When Ti2VC3 (Immm) is calculated with WC (remark: doubtful: it includes the strain energy of another functional's geometry), the alloy formation enthalpy from the Fm-3m parent compounds TiC and VC is -4.688 meV atom⁻¹.